- ordered TaWSe₃Te₀.₅S₀.₅ [No. 8]: BEEF-vdW (remark: doubtful: the cell and its end members may not have kept one structure) energy of mixing ΔE_mix (reference states: TaWSe₃Te and TaWSe₃S, both in space group Pm) -1.786 meV per atom